## GeSi2O6 (space group C2), -1.2% uniaxial strain along [001]
LDA results
strain energy Es: 0.568 meV per atom
stress along the uniaxial loading direction (positive for tension): -1.290 GPa

## orthorhombic InGaAsSb (space group Pmm2, #25), under biaxial strain of -1.5% in the (001) plane
LAK results
strain energy Es: 3.829 meV per atom
average of the two in-plane principal stresses (tension taken as positive): -1.377 GPa

## cubic SrTiO3, under biaxial strain of +3% in the (001) plane
LDA results
strain energy Es: 25.31 meV per atom
average of the two in-plane principal stresses (tension taken as positive): 11.11 GPa

## α-CuInSe2, +2% [001] uniaxial strain, lateral dimensions fixed
PBE+D3(BJ) results
strain energy Es: 2.314 meV per atom
stress along the uniaxial loading direction (positive for tension): 1.476 GPa

## orthorhombic RuIr2NbO8 (space group Cmm2, #35), +1.6% [001] uniaxial strain, lateral dimensions fixed
MACE-MPA-0 (machine-learned potential) results
strain energy Es: 3.247 meV per atom
stress along the uniaxial loading direction (positive for tension): 5.718 GPa

## Sc4In2GaAlN8 (space group Cm), +4.5% uniaxial strain along [010]
MACE-MPA-0+D3(BJ) (machine-learned potential) results
strain energy Es: 20.88 meV per atom
stress along the uniaxial loading direction (positive for tension): 12.98 GPa

## rhombohedral Sc2Fe17C3 (space group R-3m, #166), +2.4% [0001] uniaxial strain
PBEsol results
remark: doubtful
strain energy Es: 5.221 meV per atom

## tetragonal Fe2Co3Pt3 (space group P-4m2, #115), +2.4% [001] uniaxial strain, lateral dimensions fixed
MACE-MPA-0 (machine-learned potential) results
strain energy Es: 7.011 meV per atom
stress along the uniaxial loading direction (positive for tension): 6.972 GPa

## La2Ni2In (space group P4/mbm), +1.12% shear strain between [100] and [001]
MACE-MPA-0 (machine-learned potential) results
strain energy Es: 0.307 meV per atom
shearing stress: 0.387 GPa

## thortveitite-type Mg2As2O7, +1.6% [100] uniaxial strain, lateral dimensions fixed
CHGNet 0.3.0 (machine-learned potential) results
strain energy Es: 0.959 meV per atom
stress along the uniaxial loading direction (positive for tension): 1.494 GPa

## monoclinic ordered GeS0.5Se1.5 (space group C2, #5), under biaxial strain of -1% in the (100) plane
PBE results
strain energy Es: 0.309 meV per atom
average of the two in-plane principal stresses (tension taken as positive): -0.143 GPa

## nitratine (NaNO3), -0.5% [11-20] uniaxial strain
PBEsol results
strain energy Es: 0.070 meV per atom
stress along the uniaxial loading direction (positive for tension): -0.197 GPa

## monoclinic GeSiN2O (space group P2_1, #4), under biaxial strain of -0.75% in the (100) plane
PET-OMAD-S (machine-learned potential) results
strain energy Es: 0.998 meV per atom
average of the two in-plane principal stresses (tension taken as positive): -1.701 GPa

## trigonal In2GaAlO4 (space group P-31m, #162), -1.5% equibiaxial strain in (0001), other strain components zero
PBE results
strain energy Es: 6.788 meV per atom
average of the two in-plane principal stresses (tension taken as positive): -5.582 GPa

## Sb2Te3, 2D slab, both in-plane lattice constants changed by +3%
LDA results
strain energy Es: 13.96 meV per atom
average in-plane stress (tensile positive): 2.267 N/m

## trigonal ordered Ga0.375Al0.625As (space group P3m1, #156), under biaxial strain of -1.2% in the (11-20) plane
PET-MAD-S 1.6 (machine-learned potential) results
strain energy Es: 3.005 meV per atom
average of the two in-plane principal stresses (tension taken as positive): -1.765 GPa

## D0a NbNi3, under biaxial strain of +0.75% in the (001) plane
PET-MAD-S 1.6 (machine-learned potential) results
strain energy Es: 1.444 meV per atom
average of the two in-plane principal stresses (tension taken as positive): 2.564 GPa

## tetragonal RuPt (space group P4/mmm, #123), under biaxial strain of -1.6% in the (001) plane
LDA results
remark: doubtful
strain energy Es: 11.00 meV per atom

## Ni2Si (space group Pnma), -1.5% biaxial strain in the (001) plane
PET-MAD-S 1.6 (machine-learned potential) results
strain energy Es: 4.669 meV per atom
average of the two in-plane principal stresses (tension taken as positive): -4.848 GPa

## cubic ordered Ge2.5Si0.5N4 (space group F-43m, #216), under biaxial strain of -1% in the (001) plane
PET-MAD-S 1.6+D3(BJ) (machine-learned potential) results
strain energy Es: 2.865 meV per atom
average of the two in-plane principal stresses (tension taken as positive): -4.878 GPa

## natrite (Na2CO3), under biaxial strain of +3.6% in the (100) plane
PBE results
strain energy Es: 7.522 meV per atom
average of the two in-plane principal stresses (tension taken as positive): 2.876 GPa

## monoclinic FeMoSi2 (space group P2_1, #4), under biaxial strain of -1% in the (001) plane
MACE-MPA-0 (machine-learned potential) results
strain energy Es: 2.439 meV per atom
average of the two in-plane principal stresses (tension taken as positive): -3.027 GPa

## antifluorite Li2Te (space group Fm-3m, #225), -1.5% [001] uniaxial strain
PET-OMAD-S (machine-learned potential) results
strain energy Es: 0.488 meV per atom
stress along the uniaxial loading direction (positive for tension): -0.464 GPa

## rutile NiF2 (space group P4_2/mnm, #136), under biaxial strain of -2.4% in the (001) plane
PET-OMat-S (machine-learned potential) results
strain energy Es: 7.364 meV per atom
average of the two in-plane principal stresses (tension taken as positive): -4.362 GPa

## tetragonal Ca2WTeO8 (space group I-4, #82), -3% equibiaxial strain in (100), other strain components zero
PBEsol results
strain energy Es: 15.55 meV per atom
average of the two in-plane principal stresses (tension taken as positive): -6.430 GPa

## tetragonal SiS2, +1.6% equibiaxial strain in (001), other strain components zero
PET-OMAD-S (machine-learned potential) results
strain energy Es: 1.680 meV per atom
average of the two in-plane principal stresses (tension taken as positive): 0.812 GPa

## orthorhombic ordered W0.6Mo0.4Si2 (space group Fmmm, #69), under +2.4% shear between [100] and [001]
CHGNet 0.3.0 (machine-learned potential) results
strain energy Es: 0.230 meV per atom
shearing stress: 0.249 GPa

## B3 HfN, under biaxial strain of -2.4% in the (001) plane
PET-MAD-S 1.6 (machine-learned potential) results
strain energy Es: 12.81 meV per atom
average of the two in-plane principal stresses (tension taken as positive): -5.957 GPa

## cubic BP, under biaxial strain of +2.4% in the (001) plane
PW91 results
strain energy Es: 14.58 meV per atom
average of the two in-plane principal stresses (tension taken as positive): 8.442 GPa

## tetragonal HfV2H4 (space group I4_1/a, #88), -1.5% equibiaxial strain in (001), other strain components zero
PET-OMat-S (machine-learned potential) results
strain energy Es: 4.421 meV per atom
average of the two in-plane principal stresses (tension taken as positive): -6.057 GPa

## wurtzite AlN (space group P6_3mc, #186), +1% [0001] uniaxial strain
MEAM (force field) results
strain energy Es: 0.791 meV per atom
stress along the uniaxial loading direction (positive for tension): 2.464 GPa

## rhombohedral ordered AlP0.5As0.5 (space group R3m, #160), under biaxial strain of -1.2% in the (0001) plane
LDA results
strain energy Es: 3.497 meV per atom
average of the two in-plane principal stresses (tension taken as positive): -2.226 GPa